{"compound": "Pt4SeS7", "system": "sheet, +1% biaxial strain in its plane", "method": "DFT-PBE", "hole eff. mass (directional harmonic avg.) [m_e]": 0.842, "energy difference ΔE with respect to the unstrained lattice [meV per atom]": 2.116, "mean in-plane stress (σ_xx + σ_yy)/2 (negative in compression) [N/m]": 1.029}
{"compound": "SnSiC2", "space_group": "P3m1", "method": "DFT-PBEsol", "hole eff. mass (directional harmonic avg.) [m_e]": 0.512, "polycrystalline shear modulus in the Voigt-Reuss-Hill approximation [GPa]": 117.6, "VRH Young's modulus [GPa]": 286.6, "single-crystal elastic constant C11 [GPa]": 340.4, "single-crystal elastic constant C12 [GPa]": 93.12}
{"compound": "Zn5S4Se", "space_group": "R3m", "method": "DFT-PBEsol", "hole eff. mass (directional harmonic avg.) [m_e]": 0.387}
{"compound": "ordered ZnS0.5Se0.5", "space_group": "P3m1", "system": "(11-20) biaxial strain, ε_∥ = +3%, ε_⊥ = 0", "method": "DFT-r2SCAN", "hole eff. mass (directional harmonic avg.) [m_e]": 0.399, "average in-plane stress (tensile positive) [GPa]": 4.456}
{"compound": "tetragonal LiH2N", "system": "under 2 GPa pressure", "method": "GLLB-SC", "hole eff. mass (directional harmonic avg.) [m_e]": 5.035}
{"compound": "Cs3Na3O2Br2", "space_group": "Fmmm", "method": "DFT-PBE", "remark": "doubtful", "hole eff. mass (directional harmonic avg.) [m_e]": 1.069}
{"compound": "tin oxide SnO", "space_group": "Pmn2_1", "system": "(010) biaxial strain, ε_∥ = -3%, ε_⊥ = 0", "method": "DFT (LDA)", "hole eff. mass (directional harmonic avg.) [m_e]": 0.811, "energy difference ΔE with respect to the unstrained lattice [meV per atom]": 10.06, "average in-plane stress (tensile positive) [GPa]": -3.309}
{"compound": "scandium lanthanum aluminum oxide Sc2LaAlO6", "space_group": "R3", "system": "under 6 GPa pressure", "method": "DFT (LDA)", "hole eff. mass (directional harmonic avg.) [m_e]": 1.881}